Simulation summary

Q: What does SevenNet-0 (machine-learned potential) give for Ag₄HClBr₂ (P2/m)?
A: The compression modulus is 44 GPa.

Task: estimate the AM05 result for PbTlKI₄ (Cm).
Answer: compression modulus 11 GPa

Q: What does HSE06 hybrid DFT give for YAuTe2 (R-3m)?
A: The compression modulus is 38 GPa.

Q: What does r2SCAN meta-GGA give for Zr₃La (Cmmm)?
A: The compression modulus is 67 GPa.